Simulation summary

Task: estimate the r2SCAN result for calcium ferrite-type MgAl2O4.
Answer: nearest neighbours (Al–O) 1.84 Å and nearest neighbours (Mg–O) 2.15 Å

Q: What does r2SCAN give for Ho(TeO3)Cl [Pnma, No. 62]?
A: The nearest neighbours (Te–O) is 1.85 Å, the nearest neighbours (Ho–O) is 2.17 Å and the nearest neighbours (Ho–Cl) is 2.76 Å.

Q: What does r2SCAN give for BaMnPF [P4/nmm, No. 129]?
A: The nearest neighbours (Mn–P) is 2.48 Å and the nearest neighbours (Ba–F) is 2.62 Å.

Q: What does r2SCAN+rVV10 give for Sr5As3H [P6_3/mcm, No. 193]?
A: The nearest neighbours (Sr–H) is 2.84 Å and the nearest neighbours (Sr–As) is 3.07 Å.

Task: estimate the r2SCAN result for IrSbP [P2_1/c, No. 14].
Answer: nearest neighbours (Ir–P) 2.35 Å and nearest neighbours (Sb–P) 2.56 Å

Task: estimate the r2SCAN+U result for CoCrO4 [Cmcm, No. 63].
Answer: nearest neighbours (Cr–O) 1.61 Å and nearest neighbours (Co–O) 2.04 Å

Task: estimate the r2SCAN result for L12 Pd3Sn [Pm-3m, No. 221].
Answer: nearest neighbours (Pd–Pd) 2.83 Å and nearest neighbours (Pd–Sn) 2.83 Å

Task: estimate the r2SCAN+rVV10 result for Ba3AsN [C2/m, No. 12].
Answer: nearest neighbours (Ba–N) 2.56 Å and nearest neighbours (Ba–As) 3.52 Å

Task: estimate the r2SCAN+rVV10 result for SrMo2O5(SeO3)2 [P-1].
Answer: nearest neighbours (Se–O) 1.66 Å, nearest neighbours (Mo–O) 1.71 Å and nearest neighbours (Sr–O) 2.51 Å

Q: What does r2SCAN give for Ir2P [Fm-3m]?
A: The nearest neighbours (Ir–P) is 2.40 Å.

Task: estimate the r2SCAN result for BaSrO2 [P4/mmm].
Answer: nearest neighbours (Ba–O) 2.68 Å and nearest neighbours (Sr–O) 2.68 Å

Q: What does r2SCAN+rVV10 give for Ge3As2Te6 [R3m, No. 160]?
A: The nearest neighbours (Ge–Te) is 2.77 Å and the nearest neighbours (As–Te) is 2.84 Å.